Calculated properties

[DFT-LDA] Al3Ga5Sb7As (Pm) (remark: doubtful: it includes the strain energy of another functional's geometry): formation enthalpy = -0.15 eV per atom
[DFT (PBEsol)] InAg2 (C2/c): formation enthalpy = -0.06 eV per atom